Within GGA-PBEsol, a (001)-oriented surface of Ni₃P (trinickel phosphide) (space group Cmcm, #63) (16.4 Å thick film) is found to have a D(E) averaged from about 0.2 eV below to about 0.2 eV above E_F of 0.556 states/eV per atom.
the Sc₃Se₂S (001) surface (space group Immm, #71) (17.1 Å thick film) was studied in MS-B86bl, where its D(E) averaged from about 0.2 eV below to about 0.2 eV above E_F equals 0.476 states/eV per atom.
Within r²SCAN, the Y₂Ni₆B (111) surface (space group Fm3̄m, #225) (8.9 Å thick film) is found to have a D(E) averaged from about 0.2 eV below to about 0.2 eV above E_F of 0.508 states/eV per atom.
the Sr₃Ni₃Ga₄ (112̄0) surface (space group R3m, #160) (20.5 Å thick film) was studied in GGA-PBEsol, where its D(E) averaged from about 0.2 eV below to about 0.2 eV above E_F equals 0.575 states/eV per atom.
Within GGA-PBEsol, the hexagonal Laves phase CeOs₂ (101̄0) surface (13.8 Å thick film) is found to have a D(E) averaged from about 0.2 eV below to about 0.2 eV above E_F of 1.844 states/eV per atom.
A (110) slab of MgIr₄ (approximately 13 Å thick, {210} in cubic notation, with ruthenium replacing the outermost iridium) was studied in HSE, where its D(E) averaged from about 0.2 eV below to about 0.2 eV above E_F equals 0.668 states/eV per atom.
Within HSE12, the Au₂CuSn₄ (001) surface (space group C2/m, #12) (17.6 Å thick film) is found to have a D(E) averaged from about 0.2 eV below to about 0.2 eV above E_F of 0.313 states/eV per atom.
GdAuSn (space group P63mc) was studied in HISS, where its D(E) averaged from about 0.2 eV below to about 0.2 eV above E_F equals 0.111 states/eV per atom, its spin polarisation near the Fermi level equals 66.95 % and its largest atomic spin magnetic moment equals 7.086 μ_B.
the Mg₆In₂N (111) surface (space group Fm3̄m, #225) (20.4 Å thick film) was studied in HSEsol, where its D(E) averaged from about 0.2 eV below to about 0.2 eV above E_F equals 0.355 states/eV per atom.
The (001) surface of Pd3PtGe2 (space group C2/c) (3.8 Å film) was studied in r²SCAN, where its D(E) averaged from about 0.2 eV below to about 0.2 eV above E_F equals 0.395 states/eV per atom.
the Y₂Al (001) surface (space group Pnma, #62) (4.7 Å thick film) was studied in GGA-PBEsol (remark: doubtful: the average over energy may be far from the value at the Fermi level itself, and can even change the other way), where its D(E) averaged from about 0.2 eV below to about 0.2 eV above E_F equals 1.202 states/eV per atom.
Within BEEF-vdW, the PdAu₃Al (001) surface (space group C2/m, #12) (18.4 Å thick film) is found to have a D(E) averaged from about 0.2 eV below to about 0.2 eV above E_F of 0.343 states/eV per atom.